Computed values

According to PET-OMat-S (machine-learned potential), PtBaSO6 (P312) has a bulk elastic modulus of 107 GPa.

At the BEEF-vdW level, BiGaO2S (P4mm) shows a bulk elastic modulus of 90 GPa.

At the HSE06 level, YLa2MgN (P4/mmm) shows a bulk elastic modulus of 47 GPa.

At the HISS level, Zn2OS (I-42d) shows a bulk elastic modulus of 113 GPa.

According to HSE12s, SrTaIr (P4/nmm) has a bulk elastic modulus of 54 GPa.

At the LDA level, Na2KAs (Fm-3m) shows a bulk elastic modulus of 26 GPa.

At the HSE06 level, Au3Zn (Pm-3m) shows a bulk elastic modulus of 138 GPa.

According to GFN1-xTB (tight binding), ordered Ga0.2Al0.8As (Imm2) has a bulk elastic modulus of 65 GPa.

According to r2SCAN, GaZn2Sr (R-3m) has a bulk elastic modulus of 47 GPa.

At the PET-OMat-S (machine-learned potential) level, IrLiS2 (P-3m1) shows a bulk elastic modulus of 76 GPa.

At the PBEsol level, SnCu2Ag (P4mm) shows a bulk elastic modulus of 102 GPa.

At the rVV10 level, SnTi4GeAs2Te4 (I-42m) shows a bulk elastic modulus of 79 GPa.

At the PET-OMat-S (machine-learned potential) level, RhRu3Mo2Si2 (I4mm) shows a bulk elastic modulus of 255 GPa.

At the r2SCAN level, Au6Cs2Se3S (Cm) shows a bulk elastic modulus of 12 GPa.

According to HSE06, MoTa4Ti (C2/m) has a bulk elastic modulus of 194 GPa.

At the HSE06 level, PdTa (P4/mmm) shows a bulk elastic modulus of 222 GPa.